Formula  Space group  Case  Method  Remark  Result
GaIn3S4Te2  #8  neutral Te-on-S antisite defect (site 2 of 4), 30-atom simulation cell  HSE06  -  electronic density of states near the Fermi level (within about 0.4 eV) 0.026 states/eV per atom
IrLi2I6  #162  -  PBEsol  doubtful: it includes the strain energy of another functional's geometry  enthalpy of formation -0.77 eV per atom
trichromium silicide  #223  Si-site Ag, 1 out of 8  r²SCAN  -  substitutional energy 4.07 eV
iron disilicide  #123  Fe-site Ca, 1 out of 8  PBEsol+DMFT  -  maximum long-time d-shell magnetic moment in the paramagnetic phase 0.494 μ_B; max. instantaneous d moment 1.652 μ_B
Rb2RhCo2S4  Fmmm  (110) surface, 9.8 Å film  r²SCAN  -  average nearest-neighbor distance 2.438 Å; extent of the slab's atomic coordinates along the surface normal 8.310 Å; smallest interatomic separation 2.119 Å
(10-10)-oriented GaIr3Hf3Ge2 surface  #189  5.6 Å slab  HSE06  doubtful: it includes the strain energy of another functional's geometry  E_surf 2.72 J m⁻²
Rb2TeCl2Br4  #87  Te-site Sb, 1 out of 4  PBEsol  -  substitutional energy -0.43 eV
Sr3PtPd8  C2/m  Ag substituting for Pd (7-fold site), 1 in 24  r²SCAN  -  electronic density of states near the Fermi level (within about 0.4 eV) 0.579 states/eV per atom
(11-20)-oriented CoFe4Mn2 surface  #160  3.6 Å slab  PBEsol  doubtful  electron work function 4.13 eV
hcp iron  #194  Pt substitutional, 1 out of 36  SevenNet-l3i5 (machine-learned potential)  doubtful: it relaxed to a cell whose proportions differ from the given one's by over 8%  substitutional energy -0.16 eV
(111)-oriented Tl3Eu surface  #221  8.2 Å slab  EV93  -  net magnetization 1.85 μ_B/atom
MgCN2  Pnma  (010) surface, 4.9 Å film  r²SCAN+rVV10  -  calculated energy gap 3.66 eV
HgSbP  P3m1  -  r²SCAN  -  electronic density of states near the Fermi level (within about 0.4 eV) 0.287 states/eV per atom
Pt3TeS3Se2  #156  neutral missing Te atom, 36-atom simulation cell  rVV10  -  electronic density of states near the Fermi level (within about 0.4 eV) 0.282 states/eV per atom
ordered Mg0.5Zn0.5La  #225  neutral missing Mg atom, 32-atom host supercell, chemical potentials taken from the elemental phases  MS-B86bl  -  ΔEf 0.59 eV
(110)-oriented RhMnHf2 surface  #225  9.0 Å slab  CHGNet 0.3.0 (machine-learned potential)  -  E_surf 1.15 J m⁻²